Computed values

| formula | symmetry | method | remark | Bi₂Ge₂O₇–Sb₂Ge₂O₇ mixing energy (C2/m endmembers as reference) [meV/atom] |
|---|---|---|---|---|
| BiGe₂O₇Sb | C2, #5 | r²SCAN | doubtful: the cell and its end members may not have kept one structure | -3.328 |